[DD-PBE0 on HSE06 geometries] antiferrodistortive strontium titanium oxide, Mo-on-Ti substitution, charge 0, spin 1, about C4h symmetry, nucleus: Mo with 6 O at 1.96 to 2.02 Å, part of the defect and with the most spin (remark: transition-metal guests' couplings missed their lab check; some of the distortion may be the host's own; the orbital term is left out, and may be large): isotropic ⁹⁵Mo hyperfine coupling a = 71.5 MHz, axial ⁹⁵Mo hyperfine coupling b (A∥ = a + 2b) = -13.4 MHz